First-principles data

crystal & case & functional & remark & result \\
\hline
Ruddlesden-Popper-type Sr$_3$Ti$_2$O$_7$ with barium substituting for 4 of the strontium atoms in 2 formula units & lowest arrangement found, stress-free, space group I4/mmm, the ideal Ruddlesden-Popper cell's axes a ≤ b, single domain at 0 K and fixed strain & DFT-LDA & the same calculation in r2SCAN+rVV10 missed its lab check; a very soft mode makes the permittivity uncertain along one axis; functionals disagree over twofold along one direction; functionals disagree on whether it's polar & minimum principal static relative permittivity 27.2; middle eigenvalue of ε$_{static}$ 930; static dielectric constant κ along the highest-permittivity principal axis 1220 \\
bare cubic TaN(100), distorted & reaction MoF6 → MoF5* + F*, 1.54 nm² supercell, gas pressure 10 Pa & transition-state theory on optB88-vdW//r2SCAN+rVV10 & r2SCAN+rVV10 missed its lab check on sticking probabilities; a lower path may exist; a structure isn't fully relaxed; its electronic state is in doubt; the ideal slab's distortion is peculiar to this cell & log10 of the net rate per site in s⁻¹ at 150 °C, ignoring competing reactions 4.2; log10 of the net rate per site in s⁻¹ at 250 °C, ignoring competing reactions 4.2; log10 of the net rate per site in s⁻¹ at 350 °C, ignoring competing reactions 4.2; log10 of the net rate per site in s⁻¹ at 450 °C, ignoring competing reactions 4.1 \\
Σ89 (13 3 0)[001] symmetric tilt grain boundary in bcc W & - & r2SCAN + Landauer transport & this method missed its lab check & area-specific resistance 1.02 fΩ m²; average reflection probability R 47.2 %; specific Landauer conductance (per unit area) 0.4636 ×10¹⁵ S/m² \\
dissociation of adsorbed SiBr$_3$N(CH$_3$)$_2$ into SiBr$_2$N(CH$_3$)$_2$* and Br* on Si-terminated TaSi$_2$(10-12) & - & harmonic transition-state theory on optB88-vdW//rev-vdW-DF2 & the same calculation in rev-vdW-DF2 missed its lab check on barriers & log10 of the rate constant of the forward reaction in s⁻¹ at 200 °C 7.4; log10 of the rate constant of the forward reaction in s⁻¹ at 300 °C 8.3; log10 of the rate constant of the forward reaction in s⁻¹ at 400 °C 8.8; base-10 logarithm of the per-site reverse rate constant in s⁻¹ at 300 °C and unit coverages -3.8; log10 of the reactive sticking probability at 300 °C -2.6 \\